Simulation summary

Formula; Space group; Case; Theory; Remark; Result; lab value
rock-salt CsCl; -; (110) facet, 14.6 Å film; HSE06; -; IP 6.5 eV; CsCl (Pm-3m): ionisation energy = 7.71 eV (photoelectric threshold)
cubic BaF2; -; point defect La_Ba, 1 in 8; r2SCAN; -; ΔE_sub 1.4 eV; -
Ir2BaP2; I4/mmm; point defect Se_P, 1 in 10; AM05; -; electronic density of states near the Fermi level (within about 0.4 eV) 0.412 states/eV per atom; -
WGe2; I4/mmm; -; PBE; -; E_f 0.1 eV/atom; -
ordered In0.5Ga0.5Sb; P3m1; (11-20) facet, 11.1 Å film; LDA; -; specific surface energy 0.5 J/m^2; -
Co3Mn; Pmmm; (110) facet, 8.1 Å film; r2SCAN; -; "electronic density of states near the Fermi level (within about 0.2 eV) 0.787 states/eV per atom; spin polarization near the Fermi level -61.21 %; largest atomic spin magnetic moment 3.882 μ_B"; -
Al6Ca2Sr2O13; Fmm2; -; rigid-ion Morse (force field); -; bulk modulus K 87 GPa; -
HfTiCN; R3m; (11-20) facet, 6.3 Å film; vdW-DF-cx; -; calculated bandgap energy 0.0 eV; -
ordered Si1.5Ge0.5C; Cm; -; PBEsol; -; mixing energy relative to SiGe and SiC in the Imm2 structure 48.03 meV per atom; -
ZnHg2S3; Imm2; -; PET-MAD-S 1.6 (machine-learned potential); -; Debye temperature from elastic constants 196.6 K; -
Li2Ca; -; (10-10)-oriented film, about 11 Å thick, with Sr for the outermost Ca; PBEsol; -; "mean distance to the closest neighbouring atom 3.160 angstrom; vertical height h between the lowest and highest atoms 9.187 angstrom; substituent–host nearest-neighbor distance in the film 3.553 angstrom"; -
Mg3S2Se; P3m1; Ag substituting for Mg (next to 3 S and 1 Se), 1 in 12; PBEsol; -; "a 4.037 angstrom; unit cell dimension c 10.06 angstrom; avg. dopant–NN distance (4 neighbors) 2.519 angstrom; volumetric strain based on volume per atom -0.062 %"; -
PdK2Br4; P4/mmm; point defect Cu_Pd, 16.7% Cu; PBE; -; "net spin magnetisation per cell 1 μ_B; largest atomic spin magnetic moment 0.443 μ_B"; -
MoZrN2; P-6m2; neutral point defect Mo_Zr, 36-atom cell, from the pure elements; PET-MAD-S 1.6 (machine-learned potential); -; formation energy 1.8 eV; -
InCd3; Immm; (010) facet, 11.1 Å film; PBEsol; -; electron work function 3.8 eV; -
Nb2Ta3TiN6; Pm; neutral point defect V_Nb (site 1 of 2), 24-atom cell; r2SCAN+rVV10; doubtful: the average over energy may be far from the value at the Fermi level itself, and can even change the other way; electronic density of states near the Fermi level (within about 0.4 eV) 0.295 states/eV per atom; -
TaTe4; P4/mcc; (110) facet, 13.8 Å film; PBEsol; -; electron work function 4.0 eV; -
ordered Hf0.5Zr0.5SiO4; I-4m2; -; MACE-MPA-0 (machine-learned potential); -; atomic volume 11 Å3/atom; -
1T-HfS2; -; two-dimensional crystal, 1 layer; r2SCAN+rVV10; -; E_f -1.8 eV/atom; -
ordered ZnTe0.25Se0.75; P-43m; -; PET-OMAD-S+D3(BJ) (machine-learned potential); -; atomic volume 23 Å3/atom; -
ZnCuAgPt; Pmm2; -; r2SCAN; -; "a 2.779 angstrom; b-axis lattice constant 3.835 angstrom; unit cell dimension c 5.424 angstrom; volumetric mass density 12.41 g cm⁻³; mean distance to the closest neighbouring atom 2.596 angstrom; shortest interatomic distance 2.534 angstrom"; -
Cu5Ni2; R-3m; (11-20) facet, 3.8 Å film; PBE; -; electron work function 4.4 eV; -
Na2Se3; Cmc21; -; r2SCAN+rVV10; -; E_f -0.8 eV/atom; -
ordered In0.5Al0.5O; P63/mmc; -; PBEsol; -; "a 2.905 angstrom; unit cell dimension c 12.88 angstrom"; -
ordered HfSi0.5Ge0.5O4; C222; -; SevenNet-l3i5 (machine-learned potential); -; E_f -2.7 eV/atom; -
ScHfMg2Ca2Ge4; Amm2; -; PET-OMat-S (machine-learned potential); -; atomic volume 21 Å3/atom; -
SnCsBr3; R-3m; -; PBEsol; -; "volumetric mass density 4.275 g cm⁻³; mean distance to the closest neighbouring atom 3.117 angstrom; mean interatomic distance between tin and its 6 nearest neighbouring atoms 2.879 angstrom"; -
Al4NiIr2Ru; Pmmm; -; PET-OMat-S (machine-learned potential); -; E_f -0.8 eV/atom; -
ordered Cd0.5Hg0.5S0.5Te0.5; P3m1; -; PBEsol; -; "a 4.374 angstrom; unit cell dimension c 14.28 angstrom"; -
ordered Hf0.25Ti0.5Zr0.25O2; P422; -; LAK; doubtful: it includes the strain energy of another functional's geometry; E_f -3.6 eV/atom; -
ordered Sc0.5Ga0.5N; P3m1; neutral point defect Li_i, 36-atom cell, from the pure elements; PBEsol; -; formation energy 1.2 eV; -
Al3AgLa; I4mm; (100) facet, 6.6 Å film; PET-MAD-S 1.6 (machine-learned potential); -; specific surface energy 1.2 J/m^2; -